Calculated properties

Rh(CH3C(O)CHC(CH2)O)(CO)2 adsorbed on Rh(211)
functional: rev-vdW-DF2
shortest adsorbate-surface Rh-Rh bond length: 2.67 angstrom
shortest C-Rh distance (adsorbate C, surface Rh): 1.96 angstrom
shortest O-Rh distance (adsorbate O, surface Rh): 2.01 angstrom
longest intra-adsorbate C-C bond length: 1.51 angstrom
Rh–O bond distance in the adsorbate: 2.13 angstrom
longest intra-adsorbate C-O bond length: 1.32 angstrom